Simulation summary

compound; space group; system; theory; result
Ru2GeSi; P21; -; DFT-PBE; volume 14.0 Å³ per atom
ordered Zr0.5Ti0.5Si; Pmn21, #31; neutral zirconium on the titanium site, 32-atom cell; DFT-PBEsol; "mean outward shift of the defect site's first shell of neighbours 0.051 Å; largest shift of a host atom 0.067 Å"